## AlCo3WHf2Ge2 (space group Pm, No. 6)
PBEsol results
density: 11.57 g/cm³
mean nearest-neighbor separation: 2.479 Å
cell parameter a: 6.156 Å
b-axis lattice constant: 3.789 Å
c: 6.170 Å
β (conventional cell): 117.5 °